DFT results

## Ta (Im-3m), Re on Ta's site at the 1/2⟨111⟩ 71° mixed dislocation, Burgers vector 1/2⟨111⟩, line along ⟨111⟩, glide plane (110), one defect per 8.5 Å of line
DFT (PBEsol) results
nearest-neighbor distance of Re at the dislocation core: 2.67 angstrom
Löwdin atomic charge of Re at the dislocation core: 0.20 e
separation between the most favourable binding site and the centre of the dislocation core: 5.5 angstrom
percentage excess in Voronoi volume at its preferred site in the pristine core: -2.6 %